Computed values

Within r2SCAN, trigonal Mg8Fe2O11 (P-3m1, trigonal) is found to have a net magnetization of 0.00 μB/atom. monoclinic Zr2W3B3 (C2/m, monoclinic) was studied in r2SCAN, where its net magnetization equals 0.00 μB/atom. rhombohedral MgZn4Fe2O8 (R3m, rhombohedral) was studied in r2SCAN+U, where its net magnetization equals 0.00 μB/atom. rhombohedral Fe3WO6 (R-3, rhombohedral) was studied in r2SCAN+U (remark: the magnetic order is undecided), where its net magnetization equals 0.00 μB/atom. Within r2SCAN, Zr5Pb3O (P63/mcm) is found to have a net magnetization of 0.00 μB/atom. orthorhombic Fe2O(AsO4) (Pnma, orthorhombic) was studied in r2SCAN+U, where its net magnetization equals 0.00 μB/atom. monoclinic TcClF3 (Pc, monoclinic) was studied in r2SCAN+rVV10, where its net magnetization equals 0.00 μB/atom. triclinic NiCoScF7 (P-1, triclinic) was studied in r2SCAN+U (remark: the magnetic order is undecided), where its net magnetization equals 0.30 μB/atom. Mg5CrAs4 (P21/c) was studied in r2SCAN+rVV10, where its net magnetization equals 0.40 μB/atom. InAlO (P21/m) was studied in r2SCAN, where its net magnetization equals 0.00 μB/atom. tetragonal CrRu4Ga2Al (I4_1/amd, tetragonal) was studied in r2SCAN, where its net magnetization equals 0.18 μB/atom. monoclinic InAlHfO5 (P2/m, monoclinic) was studied in r2SCAN+rVV10, where its net magnetization equals 0.00 μB/atom. In2SiTe5 (P42/m) was studied in r2SCAN+rVV10, where its net magnetization equals 0.00 μB/atom. V3AsSe3 (Cm) was studied in r2SCAN+rVV10, where its net magnetization equals 0.00 μB/atom. tetragonal Fe4CoNiPd2Al8 (I4/mmm, tetragonal) was studied in r2SCAN, where its net magnetization equals 0.16 μB/atom. triclinic Cu4HfO4 (P-1, triclinic) was studied in r2SCAN, where its net magnetization equals 0.00 μB/atom. orthorhombic Y2BeO4 (Fddd, orthorhombic) was studied in r2SCAN, where its net magnetization equals 0.00 μB/atom. Within r2SCAN+rVV10, monoclinic Ba2(AsO4)F (P2_1/c, monoclinic) is found to have a net magnetization of 0.00 μB/atom. Within r2SCAN+rVV10, Mn3(SCN)2S2 (C2/m) (remark: the magnetic order is undecided) is found to have a net magnetization of 0.00 μB/atom. Mn2Ir (I4/mmm) was studied in r2SCAN, where its net magnetization equals 0.00 μB/atom. monoclinic GeBPO5 (C2/c, monoclinic) was studied in r2SCAN+rVV10, where its net magnetization equals 0.00 μB/atom. Within r2SCAN, orthorhombic PbMg2O4 (Pnma, orthorhombic) is found to have a net magnetization of 0.00 μB/atom. orthorhombic Sr2MoOS3 (Cmcm, orthorhombic) was studied in r2SCAN, where its net magnetization equals 0.00 μB/atom. Within HSEsol, orthorhombic RbScCl3 (Pnma, orthorhombic) is found to have a net magnetization of 0.00 μB/atom.